Computed values

Within rev-vdW-DF2, B_Al in Al$_{3}$Ti(110) (Al termination, depth 1.1 Å) (B shifts off the site during geometry optimization) is found to have a h_B above the clean-surface top atomic plane of -1.49 Å, a B off-centering distance of 0.89 Å, a shortest d(B–Al) of 2.30 Å, a shortest d(B–Ti) of 2.49 Å, a Bader effective charge of B of -2.21 e and a maximum relaxation distance of any host atom of 0.17 Å. Within r2SCAN+rVV10, BCl$_{3}$(ads) on bare α-phase Al$_{2}$O$_{3}$(0001) (coverage 0.73 per nm², reacted: split into BCl2 (on Al and O) and Cl (on Al), 1 B-Cl bond opened) (remark: not checked against measurements; other products may be lower) is found to have a reactive chemisorption energy, gas-phase reference (negative = exothermic) of -2.92 eV. Within PBE0-D3(BJ)//ωB97X-D3(BJ), the gas-phase electron-impact dissociative ionization e + C$_{2}$F$_{5}$CH=CH$_{2}$ → F⁺ + CH$_{2}$CHCF$_{2}$CF$_{2}$ + 2e (parent molecule: 3,3,4,4,4-pentafluoro-1-butene) is found to have a thermodynamic threshold energy at 0 K of 22.62 eV. Within r2SCAN+rVV10, one Xe atom in amorphous silicon oxycarbide with 9% C and no H (modelled as Si42C10O64) (at one cell's bottleneck, in a ring of 10 Si, 1 C and 9 O atoms, centred 2 Å from the nearest atom of the undisturbed glass, closest contact Xe to O 2.75 Å, at the transition state) (remark: the glass is a bond-switching model) is found to have an ω$_{harm}$ of the guest (highest mode, fixed host) of 160 cm-1 and a 2nd highest harmonic eigenfrequency of the guest with the glass immobilised of 60 cm-1.